DFT results

1. CaCoP2O8 (C2/m): r2SCAN+U Co 3d PDOS per atom integrated over occupied states 6.7, mean energy of the filled cobalt 3d states measured from the Fermi level -4.77 eV, P 3p PDOS per atom integrated over occupied states 1.0, mean energy of the filled phosphorus 3p states measured from the Fermi level -4.96 eV, O 2p PDOS per atom integrated over occupied states 5.0, mean energy of the filled oxygen 2p states measured from the Fermi level -2.86 eV
2. Cs4CdSb2 (R-3m): r2SCAN+rVV10 Sb 5p PDOS per atom integrated over occupied states 4.6, centroid of the occupied Sb 5p PDOS (E_VBM = 0) -0.69 eV